With r2SCAN+U, we obtain for the (11-20) surface of MgFeTi(PO4)3 (R3c) a surface energy of 1.20 J/m².
Calculations on the (01-18) surface of ThIr3 (R-3m) with DFT-r2SCAN yield a surface energy of 2.10 J/m².
Calculations on a (11-22)-oriented surface of hexagonal Tm1 Zr5 (P-62m) with DFT-r2SCAN yield a surface energy of 1.76 J/m².
Calculations on a (010)-oriented surface of orthorhombic K2 Mg1 Te2 (Ibam) with r2SCAN+rVV10 yield a surface energy of 0.23 J/m².
Calculations on a (103)-oriented surface of tetragonal Ca2 Ga1 P3 Pt7 (I-4m2) with DFT-r2SCAN yield a surface energy of 1.25 J/m².
Calculations on the (210) surface of FeB-type LaSi (Pnma) with DFT-r2SCAN yield a surface energy of 0.87 J/m².
With DFT-r2SCAN, we obtain for a (21-30)-oriented surface of 2H-YCuO2 (P63/mmc) a surface energy of 1.05 J/m².
With DFT-r2SCAN, we obtain for a (111)-oriented surface of cubic Co1 Fe7 (Im-3m) a surface energy of 2.81 J/m².
With DFT-PBEsol, we obtain for the (0001) surface of Nb2AlC MAX phase (P63/mmc) a surface energy of 2.47 J/m².
With DFT-r2SCAN, we obtain for a (11-21)-oriented surface of hexagonal Co3 Ga1 Ge2 (P6/mmm) a surface energy of 1.76 J/m².
Calculations on a (001)-oriented surface of orthorhombic K2 Se4 Zn3 (Ibam) with r2SCAN+rVV10 yield a surface energy of 0.37 J/m².
Calculations on a (100)-oriented surface of orthorhombic P2 S6 Ti1 (Fdd2) with r2SCAN+rVV10 yield a surface energy of 0.27 J/m².
With DFT-r2SCAN, we obtain for a (221)-oriented surface of cubic Rh1 Ta3 (Pm-3n) a surface energy of 3.05 J/m².
Calculations on the (0001) surface of NiNb3S6 (P6322) with DFT-r2SCAN yield a surface energy of 0.55 J/m².
Calculations on a (001)-oriented surface of α-germanium(II) selenide with r2SCAN+D4 yield a surface energy of 0.31 J/m².
With DFT-r2SCAN, we obtain for a (100)-oriented surface of tetragonal Ba24 Mn1 O40 Sn7 (I-4) a surface energy of 0.76 J/m².
Calculations on a (001)-oriented surface of coesite (silicon(IV) oxide) with DFT-r2SCAN (remark: may be polar) yield a surface energy of 2.22 J/m². When SiO2 (phase not stated) is measured, the mean surface energy is 0.2577 J/m² (powder, filler surface in air, sum of dispersion and polar components, gravimetric wetting measurement).
Calculations on a (21-31)-oriented surface of rhombohedral Mo3 Se4 (R-3) with DFT-r2SCAN yield a surface energy of 0.41 J/m².
Calculations on a (10-14)-oriented surface of hexagonal Hf1 N2 V1 (P63/mmc) with DFT-r2SCAN yield a surface energy of 1.74 J/m².
Calculations on a (103)-oriented surface of orthorhombic Ag1 Cr1 Hf1 S4 (Imma) with DFT-r2SCAN (remark: may be polar) yield a surface energy of 0.77 J/m².
Calculations on a (10-14)-oriented surface of rhombohedral Cu2 Ni15 Y2 (R-3m) with DFT-r2SCAN yield a surface energy of 2.21 J/m².
With r2SCAN+rVV10, we obtain for a (221)-oriented surface of orthorhombic Al1 La3 Te6 (Cmc21) a surface energy of 0.51 J/m².
With DFT-r2SCAN, we obtain for a (01-11)-oriented surface of trigonal Mg2 Os1 Sc3 (P-3m1) a surface energy of 1.17 J/m².
Calculations on the (10-14) surface of CaSi(BO3)2 (R-3) with DFT-r2SCAN yield a surface energy of 0.76 J/m².